DFT results

Q: What does HSEsol give for the (001) surface of YScIr (Pnma) (film 4.3 angstroms in thickness) (remark: doubtful: it includes the strain energy of another functional's geometry)?
A: The surface energy σ is 0.97 J m-2.

Q: What does r²SCAN give for a neutral P-on-As antisite in Nb4AsP3 (Pc) (32-atom cell, from the pure elements)?
A: The E_f is -0.68 eV.